First-principles data

Q: What does GGA-PBEsol give for wurtzite boron monophosphide?
A: The minimum optical phonon frequency ω_min at the Γ point (imaginary modes negative) is 209.6 cm⁻¹, the average ε∞ is 9.289, the direction-averaged n(0) is 3.048 and the optical birefringence (extraordinary minus ordinary) is 0.083.
In experiments on BP (F-43m), the refractive index is 3.34 (at 458 nm, 298 K, Brewster angle). In experiments on BP (zinc-blende, F-43m), the electronic permittivity is 8.2.

Q: What does SCAN give for K5SrCaP3 (I-4m2)?
A: The calculated band gap is 0.77 eV.

Q: What does rVV10 give for Al1 As2 B1 (P3m1)?
A: The crystallographic density Dx is 4.301 g/cm3, the mean nearest-neighbour (NN) spacing is 2.248 angstrom, the cell parameter a is 3.602 angstrom and the ⟨d⟩ from the As site to its 3 NNs is 2.278 angstrom.

Task: estimate the PET-OMat-S (machine-learned potential) result for ordered Zr0.25Ti0.75N (Cmmm).
Answer: E_f -1.75 eV per atom

Q: What does r²SCAN give for LiOsSi2O6 (Fm-3m)?
A: The cell volume per atom is 10.9 Å³/atom.

Task: estimate the LDA result for Mo1 O1 S1 (F-43m).
Answer: highest spin moment of any atom 1.615 Bohr magnetons

Task: estimate the MACE-MPA-0 (machine-learned potential) result for C2 Ta1 Ti1 (Pmmn) (+1.6% uniaxial strain along [100]).
Answer: cell volume per atom 10.8 Å³/atom

Task: estimate the MACE-MPA-0 (machine-learned potential) result for Ba1 Nb1 O6 Pb1 Zr1 (Pmmm).
Answer: compression modulus 155 GPa

Task: estimate the GGA-PBEsol result for Bi1 Cu6 In1 (Pmm2) (+1.2% biaxial strain in the (001) plane).
Answer: calculated band gap 0.00 eV

Q: What does PBE+U give for Ca2ZrTiO6 (I4/m) (remark: doubtful)?
A: The hole effective mass (harmonic mean over directions) is 0.784 m_0.

Task: estimate the GGA-PBEsol result for ordered Sn0.625Ge0.375 (Cm) (+2% uniaxial strain along [010]).
Answer: density of states N(E) averaged over approximately EF ± 0.2 eV 0.091 states/eV per atom, strain energy 2.476 meV/atom and σ_uniaxial (tensile > 0) 1.379 GPa

Q: What does WC give for Mg2TiMnO6 (P4/mmm) (remark: not the ground state)?
A: The total magnetic moment per atom is 0.30 Bohr magnetons per atom.

Task: estimate the rev-vdW-DF2 result for Ta4AlC3 MAX phase (remark: doubtful: it includes the strain energy of another functional's geometry).
Answer: E_f -0.65 eV per atom

Task: estimate the GGA-PBE result for AgAl (Pmmn).
Answer: first-shell Ag bond distance (max.) 3.098 angstrom

Task: estimate the SevenNet-l3i5 (machine-learned potential) result for Al2 C4 Cr3 Ti3 (P-3m1).
Answer: minimum optical phonon frequency ω_min at the Γ point (imaginary modes negative) 53.06 cm⁻¹

Q: What does GGA-PBEsol give for ordered Hf0.5Zr0.5O2 (P-4m2) (+2.4% uniaxial strain along [001], other dimensions held) (remark: without LO-TO splitting)?
A: The ω_max(Γ) is 654 cm⁻¹.